{"formula": "LiCuCO3", "sg": "P21/c, monoclinic", "case": "chlorine on the oxygen site, on the 4e position, fractional coordinates 0.14, -0.0, 0.32", "xc": "HSE", "transition level above valence band (+1/-1) [eV]": 0.94, "transition level below conduction band (+1/-1) [eV]": 2.62}
{"formula": "Nd10S19", "sg": "P42/n, tetragonal", "case": "arsenic on the sulfur site, Wyckoff site 8g, x = 0.08, y = 0.61, z = 0.75, growth conditions minimizing the defect's E_form", "xc": "r²SCAN with HSE06 band edges", "remark": "further charges may be stable", "formation energy with Fermi level in mid gap [eV]": 0.80}
{"formula": "fct CoPt", "case": "dilute Rh dopant", "xc": "r²SCAN", "remark": "it replaces Co", "heat of solution at saturation [eV]": 0.08, "change of volume [Å³ per solute atom]": 3.7, "solute moment [μB]": 0.9}
{"formula": "chalcopyrite GaAlP2", "case": "(101)-oriented surface, a half layer of P termination above Ga, P and Al", "xc": "r²SCAN", "outer atoms move out from slab middle (P) [Å]": -0.30}